Computed values

## Ag5ScF8 (space group C2/m)
DFT (PBEsol) results
Voigt–Reuss–Hill shear modulus: 6.16 GPa
VRH Young's modulus: 17.64 GPa
ν (Hill average): 0.433
longitudinal wave velocity of the polycrystalline aggregate: 3.027 km/s
S-wave velocity of the polycrystalline material: 1.040 km/s

## RbNaMgO2 (space group C2/c)
DFT (PBEsol) results
Voigt–Reuss–Hill shear modulus: 15.48 GPa
VRH Young's modulus: 42.37 GPa
ν (Hill average): 0.368
longitudinal wave velocity of the polycrystalline aggregate: 4.636 km/s
S-wave velocity of the polycrystalline material: 2.117 km/s

## Sr₂CdH₆ (space group Fm-3m, No. 225)
PET-OMAD-S (machine-learned potential) results
Voigt–Reuss–Hill shear modulus: 25.02 GPa
VRH Young's modulus: 61.99 GPa
C11: 69.51 GPa
C12: 24.55 GPa
C44: 26.87 GPa
ν (Hill average): 0.239

## GaAlPSb (space group Pmm2, No. 25)
PET-MAD-S 1.6 (machine-learned potential) results
Voigt–Reuss–Hill shear modulus: 35.82 GPa
VRH Young's modulus: 90.21 GPa
ν (Hill average): 0.259
empirically predicted hardness HV: 5.408 GPa
longitudinal wave velocity of the polycrystalline aggregate: 5.108 km/s
S-wave velocity of the polycrystalline material: 2.911 km/s

## Hg₃S₂Te (space group Imm2, No. 44)
Stillinger-Weber (force field) results
Voigt–Reuss–Hill shear modulus: 19.17 GPa
VRH Young's modulus: 51.76 GPa
ν (Hill average): 0.350
longitudinal wave velocity of the polycrystalline aggregate: 3.231 km/s
S-wave velocity of the polycrystalline material: 1.553 km/s
elastic Debye temperature θD: 172.0 K

## LiAl₂S₃I (space group Cm, No. 8)
DFT (PBEsol) results
Voigt–Reuss–Hill shear modulus: 16.32 GPa
VRH Young's modulus: 41.72 GPa
ν (Hill average): 0.278
longitudinal wave velocity of the polycrystalline aggregate: 4.279 km/s
S-wave velocity of the polycrystalline material: 2.373 km/s

## RbNaZnO₂ (space group C2/m, No. 12)
DFT (PBEsol) results
Voigt–Reuss–Hill shear modulus: 27.99 GPa
VRH Young's modulus: 69.53 GPa
highest phonon frequency at q = 0 for the cell used in the calculation: 510.9 cm^-1
ν (Hill average): 0.242
longitudinal wave velocity of the polycrystalline aggregate: 4.348 km/s
S-wave velocity of the polycrystalline material: 2.536 km/s

## Ge₂Sn₄SiC (space group Amm2, No. 38)
PET-MAD-S 1.6 (machine-learned potential) results
Voigt–Reuss–Hill shear modulus: 26.72 GPa
VRH Young's modulus: 69.54 GPa
highest phonon frequency at q = 0 for the cell used in the calculation: 518.8 cm^-1
ν (Hill average): 0.301
longitudinal wave velocity of the polycrystalline aggregate: 4.139 km/s
S-wave velocity of the polycrystalline material: 2.208 km/s